Computed values

hydroxylated monoclinic HfO2 (-111) facet with 2.3 terminal OH and 2.3 μ-OH groups per nm², surface Hf atom (bonded to 6 O, and to Cl of the adsorbate; 1.5 Å below the adsorbate-free surface's top heavy atom) beside reacted HCl (split into Cl (on Hf) and H (on O)), coverage = 0.76/nm2 by PBEsol ΔSCF on r2SCAN+rVV10 geometries (remark: its lab check passed, but had no case like this; other products may be lower; less sure for a transition metal in a compound) → EB(Hf 4f7/2) − EB(substrate Hf 4f7/2) 0.08 eV
α-cristobalite SiO2(101) with 4.9 single silanols per nm², Hf atom (in Br2HHfS; bonded to S and 2 Br, and to 2 O of the surface) of the adsorbed product of the step O-HfBr3* + H2S → O-HfBr2(SH)* + HBr (earlier: HfBr4 binds at O-H and loses Br as HBr), coverage 0.61 per nm² by r2SCAN ΔSCF on r2SCAN+rVV10 geometries (remark: not checked against measurements; the product may have lower forms; less sure for a transition metal in a compound) → Hf 4f7/2 BE shift from Hf with 4 bonded Br neighbors in HfBr4 vapor -1.01 eV, initial-state contribution to the hafnium 4f7/2 chemical shift from hafnium with 4 bonded bromine neighbours in HfBr4 vapour -0.56 eV, Hf 4f7/2 final-state shift (screening part only) vs. Hf bonded to 4 Br in HfBr4(g) -0.45 eV